First-principles data

| formula | space group | functional | G [GPa] | Young modulus [GPa] | Poisson coefficient | theoretical density [g/cc] | bulk modulus [GPa] | universal anisotropy factor AU | observed |
|---|---|---|---|---|---|---|---|---|---|
| tetragonal SrCoRhSi2 | I-4m2 | r2SCAN | 67.6 | 160 | 0.18 | 5.87 | 70.8 | 1.6 | - |
| rhombohedral KPrS2 | R-3m | r²SCAN+rVV10 | 28.2 | 69.7 | 0.24 | 3.63 | 43.6 | 0.55 | - |
| monoclinic LaCoB5O10 | P21/c | r²SCAN+U | 77.5 | 200 | 0.29 | 4.29 | 157 | 0.63 | - |
| Y3MgPt12 | P4/mmm | r2SCAN | 74.6 | 198 | 0.33 | 16.4 | 190 | 0.26 | - |
| tetragonal Ti3Ru2Ir | P4/mmm | r2SCAN | 91.7 | 243 | 0.33 | 10.2 | 234 | 0.34 | - |
| orthorhombic Rh3AuZn4 | Pmmm | r2SCAN | 73.2 | 193 | 0.32 | 11.6 | 181 | 0.74 | - |
| ScRu4B4 | I41/acd | r2SCAN | 101 | 268 | 0.33 | 8.13 | 265 | 0.02 | - |
| rhombohedral lanthanum oxide fluoride | - | r2SCAN | 53.6 | 140 | 0.30 | 6.04 | 119 | 0.10 | LaOF (CaF2 type, Fm-3m): density 6 g/cm³ (X-ray density from lattice constants, X-ray diffraction) |
| orthorhombic La3Y2Ag3 | Immm | r2SCAN | 19.6 | 51.9 | 0.32 | 6.57 | 49.1 | 0.56 | - |
| rhombohedral Li3Ga2 | R-3m | r2SCAN | 38.3 | 88.2 | 0.15 | 3.58 | 41.9 | 1.7 | - |
| tetragonal MgMnRhCu | I-4m2 | r2SCAN | 50.0 | 132 | 0.32 | 7.24 | 123 | 3.5 | - |
| rhombohedral Sc4RhIr2Ga | R-3m | r2SCAN | 60.5 | 159 | 0.32 | 8.96 | 145 | 0.30 | - |